First-principles data

When monoclinic In6Sb3Te2Se (C2/m, #12) is calculated with r2SCAN+SOC, the average volume per atom is 28.2 Å3/atom.